Calculated properties

With DFT (PBE), we obtain for WVO4 (P21/c) (no spin) (remark: doubtful) an energy relative to the ferromagnetically initialized configuration of 100.2 meV per V atom.